Formula & Space group & Case & Method & Remark & Result \\
\hline
rhombohedral Ti4Bi3Sb & R3 & - & HSE06 hybrid DFT & - & DOS within ~0.4 eV of E_F 0.464 states/eV per atom; energy of mixing ΔE_mix (reference states: TiBi and TiSb, both in space group P213) 5.116 meV per atom \\
tetragonal MoCo3Al2 & P4/mmm & In replacing Al (In_Al), 25% In & HSE12s & - & DOS within ~0.4 eV of E_F 0.266 states/eV per atom \\
monoclinic La6AsP2Se3 & C2/m & - & DFT (PBEsol) & - & DOS within ~0.4 eV of E_F 0.392 states/eV per atom \\
MgScSe2 & P-3m1 & N substituting for Se (next to 3 Mg and 3 Sc), 1 in 18 & rMS-RPBEl & - & DOS within ~0.4 eV of E_F 0.315 states/eV per atom \\
Hf2Co2Pt2ZnAl & P-4m2 & neutral Hf-on-Pt antisite, 32-atom cell & DFT (PBEsol) & - & DOS within ~0.4 eV of E_F 0.674 states/eV per atom; spin polarisation in the vicinity of the Fermi level -4.44 %; total spin magnetic moment of the cell 4.444 Bohr magnetons; highest spin moment of any atom 0.821 Bohr magnetons \\
rhombohedral La6Ir2PtNi & R3 & - & r2SCAN+rVV10 & - & DOS within ~0.4 eV of E_F 0.725 states/eV per atom \\
triclinic AgCu19 & P-1 & Li replacing Cu (Li_Cu) (site 9 of 10), 1 in 38 & r2SCAN meta-GGA & - & DOS within ~0.4 eV of E_F 0.281 states/eV per atom \\
rhombohedral BaTiH4 & R-3m & - & HSE06 hybrid DFT & doubtful: the cell's symmetry or starting geometry may have kept it from a lower structure & DOS within ~0.4 eV of E_F 0.304 states/eV per atom \\
RuCu5 & Pm & - & HSE12 & - & DOS within ~0.4 eV of E_F 0.253 states/eV per atom \\
MgScZnIn & F-43m & Ag substituting for Mg, 1 in 8 & DFT (PBEsol) & - & DOS within ~0.4 eV of E_F 0.372 states/eV per atom \\
orthorhombic Ir3RhAl12 & Imm2 & - & SOGGA11 & - & DOS within ~0.4 eV of E_F 0.215 states/eV per atom; energy of mixing ΔE_mix (reference states: IrAl3 and RhAl3, both in space group P63/mmc) 1.856 meV per atom \\
cubic Hf3Zn3N & Fd-3m & Se replacing N (Se_N), 1 in 4 & HSE06 hybrid DFT & - & DOS within ~0.4 eV of E_F 0.462 states/eV per atom \\
HfNb7C6Si2 & P3m1 & W substituting for Nb (site 5 of 7), 14.3% W & HSE06 hybrid DFT & - & DOS within ~0.4 eV of E_F 0.289 states/eV per atom \\
monoclinic TaSn3SSe7 & Pm & neutral vacancy on the Se sublattice (V_Se) (site 3 of 7), 24-atom cell & HSE06+D3(BJ) & - & DOS within ~0.4 eV of E_F 0.229 states/eV per atom \\
CoNbGe2 & P4/nmm & - & r2SCAN meta-GGA & - & DOS within ~0.4 eV of E_F 0.565 states/eV per atom \\
D03 triiron aluminide & - & Sc replacing Fe (Sc_Fe) (next to 4 Al and 4 Fe), 1 in 24 & DFT (PBEsol) & - & DOS within ~0.4 eV of E_F 1.002 states/eV per atom; spin polarisation in the vicinity of the Fermi level -22.14 %; total spin magnetic moment of the cell 42.8 Bohr magnetons; highest spin moment of any atom 2.334 Bohr magnetons \\
orthorhombic La2NiZn3 & Pmm2 & Cd replacing Zn (Cd_Zn) (next to 1 Ni and 2 Zn), 1 in 12 & r2SCAN meta-GGA & - & DOS within ~0.4 eV of E_F 0.779 states/eV per atom \\
trigonal LaAl2Si2 & P-3m1 & neutral Al interstitial (Al_i), 45-atom cell & DFT-LDA & - & DOS within ~0.4 eV of E_F 0.322 states/eV per atom \\
NbZn & P4/nmm & - & DFT (PBEsol) & - & DOS within ~0.4 eV of E_F 0.830 states/eV per atom; C11 167.2 GPa; C12 145.3 GPa; C13 85.86 GPa; C33 219.6 GPa; C44 -1.65 GPa \\
rhombohedral Ti5Al2N3 & R-3m & Zr replacing Ti (Zr_Ti) (site 2 of 3), 1 in 20 & HSE06 hybrid DFT & - & DOS within ~0.4 eV of E_F 0.351 states/eV per atom \\
monoclinic Mg2ZrRh & C2/m & neutral vacancy on the Rh sublattice (V_Rh), 32-atom cell & r2SCAN+rVV10 & - & DOS within ~0.4 eV of E_F 0.553 states/eV per atom \\
RhCu5 & R32 & neutral Rh vacancy, 24-atom cell & HSE06 hybrid DFT & - & DOS within ~0.4 eV of E_F 0.287 states/eV per atom \\
tetragonal Mn2FeGa & P4/mmm & neutral H interstitial (H_i), 32-atom cell & r2SCAN meta-GGA & doubtful: it relaxed to a cell whose proportions differ from the given one's by over 8% & DOS within ~0.4 eV of E_F 0.594 states/eV per atom; spin polarisation in the vicinity of the Fermi level -55.72 %; total spin magnetic moment of the cell 73.15 Bohr magnetons; highest spin moment of any atom 3.468 Bohr magnetons \\
Zr5Pb3As & P63/mcm & Sb substituting for As, 1 in 4 & r2SCAN meta-GGA & - & DOS within ~0.4 eV of E_F 0.485 states/eV per atom \\